Q: What does rev-vdW-DF2 give for CO adsorbed on the Ru(0001) surface precovered with 5.9 × 10^14 N atoms/cm² (surface cell area 1.02 nm²)?
A: The net Bader charge of the adsorbate is -0.16 e, the ΔΦ (after minus before adsorption) is 0.12 eV and the top harmonic vibrational frequency of the adsorbed species is 1992 cm-1.

Q: What does r2SCAN+rVV10 give for the HCl adsorption complex on OH-covered amorphous SiO2, with 4.1 OH groups/nm² (non-dissociative adsorption, θ = 0.69 nm⁻²) (remark: one small patch, and a learned potential made the glass; the surface is metastable, as it has a lower form)?
A: The net Bader charge of the adsorbate is -0.03 e and the adsorbate-induced shift of the vacuum level is 0.24 eV.

Task: estimate the r2SCAN+rVV10 result for AlHMe2 adsorbed on bare Ge(100), with buckled dimers (p(2×2)) (non-dissociative adsorption, θ = 0.78 nm⁻²) (remark: at best metastable, as a reacted form is lower in r2SCAN+rVV10).
Answer: net Bader charge of the adsorbate 0.25 e and adsorbate-induced shift of the vacuum level -0.37 eV

Q: What does rev-vdW-DF2 give for SiCl3 adsorbed on Rh(211) (remark: some starts fell apart, so it may be short-lived)?
A: The net Bader charge of the adsorbate is 0.04 e, the adsorption-induced work function shift Δφ for a surface area of 1.07 nm² per adsorbate is 0.01 eV and the top harmonic vibrational frequency of the adsorbed species is 434 cm-1.

Q: What does rev-vdW-DF2 give for Co(CH2CCH2)(CO)/Co(0001)?
A: The net Bader charge of the adsorbate is -0.97 e, the adsorption-induced work function shift Δφ for a surface area of 0.85 nm² per adsorbate is -0.51 eV and the top harmonic vibrational frequency of the adsorbed species is 3055 cm-1.

Q: What does rev-vdW-DF2 give for CH2C(CH)OH/Ni(111)?
A: The net Bader charge of the adsorbate is -0.52 e, the adsorption-induced work function shift Δφ for a surface area of 0.85 nm² per adsorbate is -0.62 eV and the top harmonic vibrational frequency of the adsorbed species is 3599 cm-1.

Q: What does r2SCAN+rVV10 give for H2O2 adsorbed on 4H-SiC(0001), with one OH on each top Si atom (coverage 1.02 per nm², intact) (remark: an idealized termination)?
A: The net Bader charge of the adsorbate is 0.00 e and the adsorbate-induced shift of the vacuum level is 0.68 eV.

Q: What does rev-vdW-DF2 give for SiHF adsorbed on the Si-terminated NbSi2(10-12) surface (remark: the surface itself rearranges)?
A: The net Bader charge of the adsorbate is -0.35 e, the adsorption-induced work function shift Δφ for a surface area of 1.53 nm² per adsorbate is 0.08 eV and the top harmonic vibrational frequency of the adsorbed species is 1470 cm-1.

Q: What does rev-vdW-DF2 give for MoO(CH3) adsorbed on Mo(110)?
A: The net Bader charge of the adsorbate is -1.09 e, the adsorption-induced work function shift Δφ for a surface area of 1.12 nm² per adsorbate is -0.47 eV and the top harmonic vibrational frequency of the adsorbed species is 2972 cm-1.

Task: estimate the rev-vdW-DF2 result for SiHF2 adsorbed on Mo/Si-terminated tetragonal MoSi2(110).
Answer: net Bader charge of the adsorbate -0.35 e, adsorption-induced work function shift Δφ for a surface area of 1.25 nm² per adsorbate 0.47 eV and top harmonic vibrational frequency of the adsorbed species 1528 cm-1

Q: What does rev-vdW-DF2 give for further F atom added to Ir(111) with an existing F coverage of 11.6 atoms nm⁻² (surface cell area 1.03 nm²)?
A: The net Bader charge of the adsorbate is -0.46 e, the ΔΦ (after minus before adsorption) is 0.14 eV and the top harmonic vibrational frequency of the adsorbed species is 561 cm-1.

Q: What does r2SCAN+rVV10 give for the RuO4/RuAl(110) adsorption system with a bare substrate (non-dissociative adsorption, θ = 1.00 nm⁻²) (remark: partly dissociated, with a bond stretched by over 18%; at best metastable, as a reacted form is lower in r2SCAN+rVV10)?
A: The net Bader charge of the adsorbate is -3.91 e and the change in surface work function due to the adsorbate is 0.20 eV.

Q: What does rev-vdW-DF2 give for atomic Ir adsorbed on Si-terminated IrSi(011) (axes b < a < c)?
A: The net Bader charge of the adsorbate is -0.90 e, the adsorption-induced work function shift Δφ for a surface area of 1.57 nm² per adsorbate is -0.04 eV and the top harmonic vibrational frequency of the adsorbed species is 156 cm-1.

Q: What does r2SCAN+rVV10 give for bis(N,N'-diisopropylacetamidinato)nickel adsorbed on hydroxylated α-Al2O3(0001), with 15.3 bridging OH per nm² (non-dissociative adsorption, θ = 0.73 nm⁻²)?
A: The net Bader charge of the adsorbate is 0.03 e, the adsorbate-induced shift of the vacuum level is -0.18 eV and the absolute value of the Hirshfeld magnetic moment on the adsorbate is 1.98 Bohr magnetons.

Q: What does r2SCAN+rVV10 give for MeOH adsorbed on bare monoclinic ZrO2(-111) (non-dissociative adsorption, θ = 0.75 nm⁻²)?
A: The net Bader charge of the adsorbate is -0.01 e and the adsorbate-induced shift of the vacuum level is -0.32 eV.

Q: What does r2SCAN+rVV10 give for benzotriazole adsorbed on bare TiN(100) (non-dissociative adsorption, θ = 0.86 nm⁻²) (remark: the program warned about an electronic state)?
A: The net Bader charge of the adsorbate is -0.49 e and the change in surface work function due to the adsorbate is -0.28 eV.

Task: estimate the r2SCAN+rVV10 result for Mn2(CO)10 adsorbed on bare Cu(111) (coverage 0.67 per nm², intact) (remark: at best metastable, as a reacted form is lower in r2SCAN+rVV10).
Answer: net Bader charge of the adsorbate -0.09 e and change in surface work function due to the adsorbate -0.25 eV

Q: What does rev-vdW-DF2 give for Sc(cyclo[C(CH2)CHCHCHCH])(MeCp)2 adsorbed on Al/Sc-terminated Al3Sc(111) (remark: a bond is so stretched that an adsorbate may be little more than its pieces)?
A: The net Bader charge of the adsorbate is -1.22 e, the adsorption-induced work function shift Δφ for a surface area of 2.03 nm² per adsorbate is -0.74 eV and the top harmonic vibrational frequency of the adsorbed species is 3150 cm-1.

Task: estimate the r2SCAN+rVV10 result for EtSH adsorbed on Si(111), with one CH3 on each top Si atom (coverage 0.87 per nm², intact).
Answer: net Bader charge of the adsorbate 0.00 e and adsorbate-induced shift of the vacuum level 0.18 eV

Task: estimate the rev-vdW-DF2 result for Mo/N-terminated β-Mo2N(001) with adsorbed Mo(NH3)F2.
Answer: net Bader charge of the adsorbate -0.46 e, adsorption-induced work function shift Δφ for a surface area of 1.08 nm² per adsorbate -1.06 eV and top harmonic vibrational frequency of the adsorbed species 3451 cm-1

Q: What does r2SCAN+rVV10 give for atomic Cl adsorbed on a free monolayer of WSe2 (coverage 0.66 per nm²)?
A: The net Bader charge of the adsorbate is -0.40 e, the adsorbate-induced shift of the vacuum level is 0.53 eV and the absolute value of the Hirshfeld magnetic moment on the adsorbate is 0.46 Bohr magnetons.

Q: What does rev-vdW-DF2 give for Ta(NH2)Cp(CO)3 adsorbed on N-terminated ε-TaN(10-11)?
A: The net Bader charge of the adsorbate is -2.30 e, the adsorption-induced work function shift Δφ for a surface area of 1.96 nm² per adsorbate is -0.36 eV and the top harmonic vibrational frequency of the adsorbed species is 3451 cm-1.

Q: What does r2SCAN+rVV10 give for the CH2/C54-TiSi2(001) adsorption system with a bare substrate (non-dissociative adsorption, θ = 0.64 nm⁻²) (remark: the thin slab distorts; the surface is metastable, as it has a lower form)?
A: The net Bader charge of the adsorbate is -1.46 e, the change in surface work function due to the adsorbate is -0.16 eV and the absolute value of the Hirshfeld magnetic moment on the adsorbate is 0.00 Bohr magnetons.

Q: What does rev-vdW-DF2 give for IrH(PF3)3 adsorbed on the Al/Ir-terminated IrAl(110) surface?
A: The net Bader charge of the adsorbate is -1.02 e, the adsorption-induced work function shift Δφ for a surface area of 1.79 nm² per adsorbate is 0.23 eV and the top harmonic vibrational frequency of the adsorbed species is 1449 cm-1.